DFT results

At the PBE0-D3(BJ) level, the gas-phase reaction BeH2 → BeH + H shows an initial-state Be-H bond length for the ligand that is lost of 1.338 Å, a total Wiberg-Mayer bond index to the leaving ligand of 0.53, a reciprocal of the compliance constant of the bond that breaks of 241 N/m, a q_Bader(LG), reactant (LG = leaving group) of -0.84 e and a non-ZPE-corrected dissociation energy to fragments in their unrelaxed geometries of 386 kJ mol⁻¹.